r²SCAN predicts that Ba2O7Ta2 in No. 74 ([001]–[010] shear strain: +2.4%) has an E_strained − E_unstrained of 2.679 meV/atom and a shear stress τ of 2.412 GPa.